{"formula": "TlBO3", "sg": "R-3c, #167", "xc": "r2SCAN, averaged at 300 K", "mean hole mass [mₑ]": 1.49}
{"formula": "Be2W2BN5", "sg": "R3m, #160", "xc": "r2SCAN, averaged at 300 K", "mean hole mass [mₑ]": 0.54}
{"formula": "thallium niobium oxide (TlNbO3)", "sg": "Pm-3m, #221", "xc": "r2SCAN, averaged at 300 K", "mean hole mass [mₑ]": 0.51}
{"formula": "Li2(OH)F", "sg": "I4mm, #107", "xc": "r2SCAN+rVV10, averaged at 300 K", "mean hole mass [mₑ]": 10.80}
{"formula": "barium strontium indium phosphide (BaSrIn4P4)", "sg": "P-3m1, #164", "xc": "r2SCAN, averaged at 300 K", "mean hole mass [mₑ]": 0.17}
{"formula": "rubidium chromium tin sulfide (RbCrSnS4)", "sg": "Pm, #6", "xc": "r2SCAN+rVV10, averaged at 300 K", "mean hole mass [mₑ]": 1.28}
{"formula": "marcasite-type OsSb2", "xc": "r2SCAN+rVV10, averaged at 300 K", "mean hole mass [mₑ]": 0.51}
{"formula": "CaGa2GeO6", "sg": "P21/c, #14", "xc": "r2SCAN, averaged at 300 K", "mean hole mass [mₑ]": 4.22}
{"formula": "NbHSe2", "sg": "P63/mmc, #194", "xc": "r2SCAN, averaged at 300 K", "mean hole mass [mₑ]": 1.07}
{"formula": "silver gold bromide (AgAu2Br3)", "sg": "Cmme, #67", "xc": "r2SCAN, averaged at 300 K", "mean hole mass [mₑ]": 0.54}
{"formula": "lead indium bromide (PbInBr3)", "sg": "R-3, #148", "xc": "r2SCAN, averaged at 300 K", "mean hole mass [mₑ]": 0.943}
{"formula": "radium barium tin oxide (RaBaSn2O6)", "sg": "Fm-3m, #225", "xc": "r2SCAN, averaged at 300 K", "mean hole mass [mₑ]": 2.03}
{"formula": "magnesium zinc oxide (MgZnO2)", "sg": "Pmc21, #26", "xc": "r2SCAN, averaged at 300 K", "mean hole mass [mₑ]": 2.86}
{"formula": "thallium barium sulfide (Tl4BaS3)", "sg": "I4/mcm, #140", "xc": "r2SCAN, averaged at 300 K", "mean hole mass [mₑ]": 0.30}
{"formula": "calcium aluminum tin nitride (CaAlSnN3)", "sg": "R3m, #160", "xc": "r2SCAN, averaged at 300 K", "mean hole mass [mₑ]": 1.93}
{"formula": "yttrium bismuth telluride (YBiTe3)", "sg": "R3m, #160", "xc": "r2SCAN+rVV10, averaged at 300 K", "mean hole mass [mₑ]": 0.62}
{"formula": "Rb4ZnSbCl3", "sg": "P63/mmc, #194", "xc": "a calculation of effective masses (r2SCAN on HSE06's structure, without spin-orbit coupling)", "mean hole mass [mₑ]": 0.43, "density-of-states mass of the electrons [mₑ]": 0.23, "electron mass in the lightest direction [mₑ]": 0.05, "electrons' distance to the next band at their edge [eV]": 0.01, "density-of-states mass of the holes [mₑ]": 1.22, "hole mass in the lightest direction [mₑ]": 0.28}
{"formula": "CaHI", "sg": "P4/nmm, #129", "xc": "r2SCAN+rVV10, without spin-orbit coupling, averaged at 300 K", "mean hole mass [mₑ]": 0.74}
{"formula": "Na2Pb2O3", "sg": "I213", "xc": "r2SCAN, averaged at 300 K", "mean hole mass [mₑ]": 0.23}
{"formula": "Ruddlesden–Popper Li2SrTa2O7", "sg": "I4/mmm, #139", "xc": "a calculation of effective masses (r2SCAN on HSE06's structure, without spin-orbit coupling)", "mean hole mass [mₑ]": 2.74, "density-of-states mass of the electrons [mₑ]": 1.19, "electron mass in the lightest direction [mₑ]": 0.31, "electrons' distance to the next band at their edge [eV]": 0.12, "density-of-states mass of the holes [mₑ]": 3.83, "hole mass in the lightest direction [mₑ]": 2.30}
{"formula": "potassium manganese antimonide (KMnSb)", "sg": "P4/nmm, #129", "xc": "r2SCAN, averaged at 300 K", "mean hole mass [mₑ]": 0.83}
{"formula": "Ba2ScSbO6", "sg": "Fm-3m, #225", "xc": "a calculation of effective masses (r2SCAN on HSE06's structure, without spin-orbit coupling)", "mean hole mass [mₑ]": 2.00, "density-of-states mass of the electrons [mₑ]": 1.22, "electron mass in the lightest direction [mₑ]": 0.60, "electron mass in the heaviest direction [mₑ]": 0.60, "electrons' distance to the next band at their edge [eV]": 1.04, "density-of-states mass of the holes [mₑ]": 6.73}
{"formula": "double perovskite Cs2AgSbCl6", "xc": "a calculation of effective masses (r2SCAN on HSE06's structure, without spin-orbit coupling)", "mean hole mass [mₑ]": 0.48, "density-of-states mass of the electrons [mₑ]": 0.91, "electron mass in the lightest direction [mₑ]": 0.37, "electron mass in the heaviest direction [mₑ]": 0.37, "electrons' distance to the next band at their edge [eV]": 2.08, "density-of-states mass of the holes [mₑ]": 1.32}
{"formula": "mercury cadmium iodide (HgCdI4)", "sg": "P-4m2, #115", "xc": "r2SCAN, averaged at 300 K", "mean hole mass [mₑ]": 1.21}
{"formula": "Li2CaS2", "sg": "P-3m1", "xc": "r2SCAN+rVV10, averaged at 300 K", "mean hole mass [mₑ]": 1.04}
{"formula": "In3PS2", "sg": "P3m1, #156", "xc": "r2SCAN+rVV10, averaged at 300 K", "mean hole mass [mₑ]": 0.33}
{"formula": "AlAsO4", "sg": "I41md, #109", "xc": "r2SCAN, averaged at 300 K", "mean hole mass [mₑ]": 1.43}
{"formula": "Tl2Pb2Ge2O7", "sg": "P-3m1, #164", "xc": "r2SCAN, averaged at 300 K", "mean hole mass [mₑ]": 2.02}
{"formula": "CrSeBr", "sg": "P42/mmc", "xc": "r2SCAN, averaged at 300 K", "mean hole mass [mₑ]": 0.27}
{"formula": "BeGeN2", "sg": "Cmmm, #65", "xc": "a calculation of effective masses (r2SCAN on HSE06's structure, without spin-orbit coupling)", "mean hole mass [mₑ]": 0.89, "density-of-states mass of the electrons [mₑ]": 0.32, "electron mass in the lightest direction [mₑ]": 0.26, "electron mass in the heaviest direction [mₑ]": 0.44, "electrons' distance to the next band at their edge [eV]": 1.68, "density-of-states mass of the holes [mₑ]": 1.66}
{"formula": "thallium tungsten oxide (Tl2WO4)", "sg": "P-3m1, #164", "xc": "r2SCAN, averaged at 300 K", "mean hole mass [mₑ]": 2.35}
{"formula": "Ge2Te3Br4", "sg": "P-3m1", "xc": "r2SCAN+D4, averaged at 300 K", "mean hole mass [mₑ]": 0.66}